{"compound": "Nb2Pd8Ga", "space_group": "Immm", "method": "DFT (r2SCAN)", "Nb 4d orbital occupancy per atom": 4.0, "centroid of the occupied Nb 4d PDOS (EF = 0) [eV]": -3.07, "Pd 4d orbital occupancy per atom": 9.2, "centroid of the occupied Pd 4d PDOS (EF = 0) [eV]": -3.45, "Ga 4s orbital occupancy per atom": 1.1, "centroid of the occupied Ga 4s PDOS (EF = 0) [eV]": -7.40}
{"compound": "RhAgO2", "space_group": "P6_3/mmc", "method": "DFT (r2SCAN)", "average atomic basin volume of silver from Bader analysis [Å^3]": 18.9, "average atomic basin volume of rhodium from Bader analysis [Å^3]": 11.8, "average atomic basin volume of oxygen from Bader analysis [Å^3]": 10.1}
{"compound": "ZnNi3Hf2", "space_group": "P4mm", "method": "DFT (r2SCAN)", "remark": "metallic, and in good metals electrons carry most of the heat", "Pugh's ratio B/G": 2.76, "longitudinal sound velocity [km/s]": 4.53, "transverse wave speed cT [km/s]": 2.24, "mean sound speed [km/s]": 2.52, "characteristic Debye temperature Θ [K]": 307, "minimum lattice thermal conductivity [W m-1 K-1]": 0.84}
{"compound": "Cu2Bi2CeO4S2", "space_group": "I4/mmm", "method": "DFT (r2SCAN)", "abs(m_spin) on Ce (SOC) [μ_B]": 0.23}